{"compound": "Mg5Rh6Bi", "space_group": "Cmmm", "system": "(010) surface, 6.6 Å film", "method": "DFT-PBEsol", "surface formation energy [J m⁻²]": 1.83}
{"compound": "ScZrIn", "space_group": "P63/mmc, #194", "system": "(10-10)-oriented surface, slab thickness = 8.6 Å", "method": "rev-vdW-DF2", "remark": "doubtful: it includes the strain energy of another functional's geometry", "surface formation energy [J m⁻²]": 1.53}
{"compound": "Ti2Au3", "space_group": "P4/nmm, #129", "system": "(100)-oriented surface, slab thickness = 6.7 Å", "method": "DFT-PBEsol", "surface formation energy [J m⁻²]": 2.07}
{"compound": "Ba2IrO3", "space_group": "Immm, #71", "system": "(010)-oriented surface, slab thickness = 8.0 Å", "method": "DFT-HSE06", "remark": "doubtful: it includes the strain energy of another functional's geometry", "surface formation energy [J m⁻²]": 0.94}
{"compound": "BeCN2", "space_group": "I-4m2, #119", "system": "(100)-oriented surface, slab thickness = 5.9 Å", "method": "WC", "remark": "doubtful: it includes the strain energy of another functional's geometry", "surface formation energy [J m⁻²]": 0.49}
{"compound": "ordered In0.8Al0.2P0.8Sb0.2", "space_group": "I-4m2, #119", "system": "(100)-oriented surface, slab thickness = 4.2 Å", "method": "DFT-HSE06", "remark": "doubtful: it includes the strain energy of another functional's geometry", "surface formation energy [J m⁻²]": 0.51}
{"compound": "mercury sulfide (HgS)", "space_group": "P42/mnm, #136", "system": "(100)-oriented surface, slab thickness = 14.3 Å", "method": "r2SCAN+D3(BJ)", "surface formation energy [J m⁻²]": 0.23}
{"compound": "Rh2InSn", "space_group": "I4/mmm", "system": "(100) surface, 6.5 Å film", "method": "DFT-r2SCAN", "surface formation energy [J m⁻²]": 1.04}